Calculated properties

Calculations on the H–C complex (H_i–C_Si) in diamond cubic silicon (total spin moment of 1 μB in the 0 charge state and 0 μB in the -1 charge state) with DD-r²SCAN (remark: from an extrapolated curve; such barriers missed their lab check, and real ones can be far lower) yield a classical hole capture barrier at charge -1 from the configuration coordinate diagram of 1.46 eV.
With r²SCAN+rVV10, we obtain for the band of the bend of OH bonded to two Al (the highest in wavenumber of 3 such; one mode per cell) at the reacting site before the step O-H* + SiCl4 → O-SiCl3* + HCl on hydroxylated α-Al2O3(0001) slab bearing 15.3 bridging OH per square nanometer of surface (1.4 nm² per periodic cell) (remark: not checked against measurements) a per-cell infrared absorption intensity for light polarized normal to the surface of 2.7 km/mol.
With r²SCAN on HSE06 geometries, we obtain for Si on In's site next to interstitial O in bixbyite In2O3 (Ia-3) (charge +2, spin 1/2, on the In site with 6 O at a mean 2.19 Å, about C1 symmetry, nucleus: O with 1 Si at 1.77 Å and 2 In at 2.21 to 2.25 Å, 2.36 Å from the atom with the most spin) (remark: in a test radical the isotropic part was over 25% off the all-electron value) an isotropic ¹⁷O hyperfine constant A_iso of -18.5 MHz and a ¹⁷O dipolar hyperfine coupling T (A∥ = a_iso + 2T) of -17.2 MHz.
Calculations on a 3-atom Al cluster on TiN(111) capped by 1 ML NH occupying the N sites of the following layer (most stable structure that is 3D or stands on the surface) with r²SCAN+rVV10 (remark: an idealized termination) yield a r_min(Al-Al) within the cluster of 2.66 Å, a shortest interatomic distance to N in the surface of 1.92 Å, a Q_Bader of the cluster of 2.93 e, a cluster net spin magnetic moment from Hirshfeld analysis of 0.0 μB and a cluster adhesion energy referenced to the unrelaxed gas-phase cluster in its supported shape (positive means bound) of 5.72 eV.
With r²SCAN+rVV10//rev-vdW-DF2, we obtain for the reaction NH3* + Br* → NH2* + HBr* on Al/Sc-terminated Al3Sc(111) (remark: the same calculation in rev-vdW-DF2 missed its lab check) an activation energy relative to the separately adsorbed reactants of 1.66 eV.
Calculations on Ni2SbTe2 (P63/mmc) (at the r2SCAN equilibrium geometry) with PBEsol + Boltzmann transport with a constant relaxation time (remark: the same calculation in r2SCAN missed its lab check on Hall coefficients for a constant mean free path; without dispersion, so weakly bound layers or chains may lie too far apart; a component's sign depends on the scattering that is assumed; so anisotropic that a polycrystal's value can lie far from the mean) yield an ordinary Hall coefficient for B ∥ a and ωcτ ≪ 1 at 295 K (RH < 0 for electrons) of 0.713 ×10⁻¹⁰ m³/C, an ordinary weak-field Hall coefficient at 295 K with the field along the c axis (negative for electron-like carriers) of 5.49 ×10⁻¹⁰ m³/C and an orientation-averaged normal Hall coefficient at 295 K (low field, negative for n-type conduction) of 2.30 ×10⁻¹⁰ m³/C.
With PBEsol, we obtain for C substituting for O in a stack of amorphous Al2O3 sandwiched between TiN(001) electrodes, with 5.2 nm⁻² of excess O (2.0 Å from the terminating plane of the electrode at interface 1, local bonding 2 Al + 1 Ti, density per area 8.6×10¹³ cm⁻²) (remark: one site in one model; not checked against measurements) a formation energy at the electrode Fermi level, referenced to graphite and molecular O2 of 8.02 eV.
With r²SCAN + harmonic transition-state theory, we obtain for a regular Si-N bond near the interface of nitrided SiO2 on the polar faces of 4H-SiC (0.3 Å into the amorphous SiO2 from interface 1, the Si face, (0001), of 4H-SiC against nitrided SiO2, total charge 0, reaction: Si-N + H2 → Si-H + H-N) (remark: one path at one site in one model; more than one step, with one saddle converged; only H's modes are counted, with one too many at the saddle; no tunnelling; not checked against measurements) a forward-rate isotope ratio, H over D, at T = 125 °C of 0.6, a forward-rate isotope ratio, H over D, at T = 400 °C of 0.9, a kr,H/kr,D at 125 °C of 1.4 and a kr,H/kr,D at 400 °C of 1.2.
With LAK on r²SCAN geometries, we obtain for an O atom (bonded to 3 Ga at 1.84 to 1.98 Å) in amorphous In-Ga-Zn oxide (In:Ga:Zn = 1:4:1) (defect-free, quenched sample 1) (remark: such values missed their lab check; a learned potential made the glass) a ¹⁷O quadrupolar coupling constant C_Q of 5.73 MHz.
With r²SCAN-D4//ωB97X-D3(BJ), we obtain for the gas-phase dissociative ionization e⁻ + BEt2Cl → BEtCl + C2H5⁺ + 2 e⁻ (remark: not checked against measurements) a thermodynamic energy threshold E_thr at 0 K of 12.23 eV.
With r²SCAN, we obtain for a Zn atom (neighbours O at 1.97, 2.00, 2.01 and 2.05 Å; H at 1.78 Å; nearest metal Zn at 2.62 Å; 1.78 Å from the defect) at interstitial H (charge 0; as H on metal; nearest metals Zn at 1.8 Å, Zn at 1.8 Å, Zn at 2.0 Å, Zn at 2.6 Å and Ga at 2.8 Å) in amorphous gallium zinc oxide with an atomic Ga:Zn ratio of 1:2 (remark: a learned potential made the glass; the structure isn't a minimum in HSE06; the isotropic part lacks core polarization; this form is never the stable one in HSE06) a ⁶⁷Zn Fermi contact coupling constant of -44.6 MHz, a ⁶⁷Zn hyperfine coupling Axx (smallest-magnitude principal value) of -35.1 MHz, an intermediate-magnitude principal value of the ⁶⁷Zn hyperfine tensor of -38.3 MHz and a zinc-67 principal hyperfine parameter A of largest magnitude of -60.5 MHz.
Calculations on an O atom (bonded to 3 In and 1 Ga; 3.80 Å from the defect) at an O vacancy holding two H (charge 0; as two H on metals; the missing O was bonded to 4 In; nearest metals In at 2.1 Å, In at 2.2 Å, In at 2.3 Å, In at 2.3 Å and In at 3.4 Å) in amorphous InGaZnO_x (In/Ga/Zn molar ratio 10/1/1) with HSE06 on r²SCAN geometries (remark: such values missed their lab check; a learned potential made the glass) yield a ¹⁷O quadrupolar coupling constant C_Q of -1.51 MHz.
Calculations on an ordered monolayer of the alcohol C12H26O (R-OH → RO* + H*, R = dodecyl, H* on a surface anion) on unmodified Cu2O (111) surface with r²SCAN+rVV10 on rev-vdW-DF2 geometries (remark: not checked against measurements; a non-stoichiometric surface may be more stable; a small difference, which magnifies errors; at one density or more, not every molecule is bonded to the surface; at one density or more, protons moved, so the layer isn't quite the equation's product; at one density or more, includes a rearrangement of the surface) yield a differential reaction energy per molecule from 3.23 to 4.84 molecules/nm² (negative = favorable) of -1.9 eV.
With PBEsol + defect scattering theory, we obtain for a missing Pd atom in palladium monosilicide (Pnma) (remark: not checked against measurements) a Δρ0,avg/c in the dilute limit of 17.9 μΩ cm per at.%.
Calculations on the 3C polytype of SiC (F-43m) with bismuth substituting for 6.25% of the carbon at a dopant density of 3.0×10²¹ cm⁻³ (periodic charge-neutral doping, pristine r2SCAN lattice constants, SOC not included) with LAK on r²SCAN geometries (remark: not checked against measurements) yield an impurity scattering potential for electrons (rms matrix element times cell volume) at q = 1.44 Å⁻¹ and 0.00 eV from the conduction band edge of 190 eV Å³.
With PBEsol ΔSCF on r²SCAN+rVV10 geometries, we obtain for an O atom (bonded to C, and to Hf of the surface; O-C 1.18 Å, O-surface Hf 2.43 Å) of intact adsorbed CoCp(CO)2 on HfO2(-111) (monoclinic, hydroxylated, 2.3 terminal OH nm⁻² + 2.3 bridging OH nm⁻²) (surface coverage 0.76 nm⁻²) (remark: its lab check passed, but had no case like this; a bond of the surface opens; less sure, as electrons probably drifted into a level that the hole pulls down) an O 1s binding energy (referenced to the vacuum level of the adsorbate-free surface, calibrated to one measured line) of 538.10 eV and an O 1s chemical shift referenced to the substrate's own O 1s line of 2.75 eV.
With rev-vdW-DF2, we obtain for CHCHCHC adsorbed on Si-terminated NbSi2(10-12) a smallest bond length between C of the adsorbate and Si of the surface of 1.84 Å, a smallest bond length between C of the adsorbate and Nb of the surface of 2.33 Å, a longest C–C bond in the adsorbed species of 1.47 Å and an intra-adsorbate C–H bond length of 1.10 Å.
With TASK on r²SCAN+rVV10 geometries, we obtain for an orthorhombic (Pca2_1) Hf0.5Zr0.5O2(001) ferroelectric capacitor with W(110) electrodes at zero bias (8 cation planes thick, ordered alloy, bcc W strained to fit the film, abrupt single-domain model, polarization counted from cubic fluorite, with 1/6 O removed for each outermost cation at its top interface, polarized toward the top interface) (remark: not checked against measurements) a shift in the top-electrode electron injection barrier, referenced to the stoichiometric interface of -0.16 eV.
With r²SCAN-D4//ωB97X-D3(BJ), we obtain for the gas-phase dissociative ionization e⁻ + SnMeI3 → SnI3 + CH3⁺ + 2 e⁻ (remark: not checked against measurements) a thermodynamic energy threshold E_thr at 0 K of 12.46 eV.
Calculations on one NO molecule in Si40O40N18C10H14 model of amorphous SiOCN with 11 at.% hydrogen with transition-state theory on r²SCAN+rVV10 (remark: not checked against measurements; the glass is a bond-switching model; the search can miss sites where the gas takes an electron or reacts; uncertain by an order of magnitude or more; a real film may be far more permeable; in some cells the top is approximate, as no saddle converged, or the gas only turns or shifts at the saddle) yield a median log10 gas permeability over 5 cells (mol·m⁻¹·s⁻¹·Pa⁻¹, dilute limit, 200 °C) of -19.9 and a median log10 gas permeability over 5 cells (mol·m⁻¹·s⁻¹·Pa⁻¹, dilute limit, 400 °C) of -18.4.
Calculations on an O atom (bonded to 1 In, 1 Ga and 2 Zn; 2.74 Å from the defect) at an O vacancy (charge +2; the missing O was bonded to 1 In and 3 Zn; nearest metals Zn at 2.0 Å, Zn at 2.1 Å, In at 2.3 Å, Zn at 2.6 Å and In at 3.2 Å) in amorphous InGaZnO4 with HSE06 on r²SCAN geometries (remark: such values missed their lab check; a learned potential made the glass) yield a ¹⁷O quadrupolar coupling constant C_Q of -1.93 MHz.
With harmonic transition-state theory on optB88-vdW//rev-vdW-DF2, we obtain for *BH2 → *BH + *H over Ir(111) (remark: the same calculation in rev-vdW-DF2 missed its lab check on barriers) a lg(k_fwd/s⁻¹) at 200 °C of 13.0, a lg(k_fwd/s⁻¹) at 300 °C of 13.1, a lg(k_fwd/s⁻¹) at 400 °C of 13.1 and a common logarithm of the rate constant of the back reaction in s⁻¹ per site, at 300 °C and unit coverages of 8.2.
With PBEsol (partly with r²SCAN force constants) + T-matrix and Boltzmann transport, we obtain for interstitial Ni in zinc-blende InP (F-43m) (neutral, 1e20 defects/cm³) (remark: the same calculation in r2SCAN missed its lab check) an average defect scattering rate of 0.5 THz phonons from the force-constant difference alone of 0.024 ns⁻¹, an average defect scattering rate of 1 THz phonons from the force-constant difference alone of 1.1 ns⁻¹, an average defect scattering rate of 1.5 THz phonons from the force-constant difference alone of 41 ns⁻¹, an average defect scattering rate of 2 THz phonons from the force-constant difference alone of 56 ns⁻¹ and an average defect scattering rate of 3 THz phonons from the force-constant difference alone of 7.5 ns⁻¹.
With r²SCAN-D4/SMD//B3LYP-D4, we obtain for the aqueous cleavage of the Si-O bond of Si(OSi(OH)3)2F-OSi(OH)3 (a cluster model of SiO2) by water (associative route in pure H₂O, 3 explicit waters in addition to the reactants) (remark: this method missed its lab check) a Gibbs energy of activation at 25 °C taken as the largest increase from the reactants or any preceding minimum of 63.2 kJ mol⁻¹ and a per-bond log10 TST rate (rate in s⁻¹) in water alone at T = 25 °C of 1.7.
With r²SCAN-D4//ωB97X-D3(BJ), we obtain for the gas-phase oxidative addition WCp2 + SiH2Cl2 → WH(SiHCl2)Cp2 (remark: the same calculation in ωB97M-V missed its lab check on activation energies; part of the path wasn't followed, so the barrier may be higher; strong spin-orbit coupling is left out) an enthalpy barrier at 298 K with respect to the free reactants on the triplet potential energy surface of -11.9 kJ mol⁻¹.
Calculations on P on the B site in boron nitride (F-43m) (defect charge q = 0, n_def = 1 × 10^20 cm^-3, T = 300 K, RTA solution) with HSE06 (partly with r²SCAN force constants) + T-matrix and Boltzmann transport (remark: the same calculation in r2SCAN missed its lab check; from a small supercell, whose images affect the defect strongly) yield a frequency at which the cumulative κL reaches 50% of its total of 5.9 THz and a phonon mean free path (MFP) at which cumulative κ reaches 50% of the total of 590 nm.
Calculations on a substrate-free layer, 1.75 nm thick, parallel to the (0001) plane of molybdenum phosphide (P-6m2) (conduction along [11-20] at 300 K, 11 layers of atoms, each face ending in phosphorus) with RPBE on rescaled r²SCAN geometries (remark: not checked against measurements) yield a ballistic conductance per unit width of 11.7 G₀/nm, a conductance per unit cross-section in the ballistic limit of 0.515 ×10¹⁵ S/m², a ballistic conductance per area normalized to the bulk value of 0.853 and a CRTA conductivity divided by the bulk value at identical τ of 0.543.
Calculations on the reaction O-Hf(NEt2)3* → O-Hf(NHEt)(NEt2)2* + CH2=CH2 (alkene elimination; following O-H* + Hf(NEt2)4 → O-Hf(NEt2)3* + HNEt2; the grafted Hf is bonded to one O and one OH of the surface) on α-cristobalite SiO2(101) with 4.9 single silanols per nm² (1.63 nm² cell) with r²SCAN+rVV10 yield a zero-point correction to the activation barrier (from an intermediate) of -0.24 eV and a zero-point energy correction to the reaction energy to the separated products of -0.14 eV.
With LAK on r²SCAN geometries, we obtain for Si (Fd-3m) with As on 1.56% of the Si sites (7.7×10²⁰ cm⁻³) (periodic array of neutral dopants, at the undoped r2SCAN lattice, no spin-orbit coupling) (remark: the same calculation in HSE06 missed its lab check) an electron optical mass (pristine host, rigid-band model, same carrier concentration) of 0.375 m_0 and an unscreened ħω_p (undoped host, rigid bands, same electron concentration) of 1.69 eV.
With r²SCAN+rVV10, we obtain for polar orthorhombic HfO2 (space group 29) with cation-site Sc at 6.25% and compensating O vacancies on 1.56% of the O sublattice ((111) film, biaxial strain ε = -3%, one quasi-random cation arrangement in a Hf30Sc2O63 cell) a mass density ρ of 10.460 g/cm3 and an effective frequency of the polar lattice vibrations of 328 cm⁻¹.
Calculations on polar orthorhombic ZrO2 (space group 29) with cation-site Mn at 9.38% and compensating O vacancies on 4.69% of the O sublattice (fully relaxed, one Zr29Mn3O61 special quasirandom structure (SQS), single-domain, x_1 along the long axis and x_3 along P, with P referenced to fluorite) with PBEsol (remark: not checked against measurements; a more distorted form of the stress-free polar phase is lower) yield a stiffness matrix element C44 of 57 GPa, a stiffness matrix element C55 of 64 GPa and a stiffness matrix element C66 of 78 GPa.
With r²SCAN-D4//ωB97X-D3(BJ), we obtain for the gas-phase dissociative ionization e⁻ + GaMe2(acac) → GaMe2 + acac⁺ (rearranged) + 2 e⁻ (acac: acetylacetonato) (remark: not checked against measurements) a thermodynamic energy threshold E_thr at 0 K of 13.03 eV.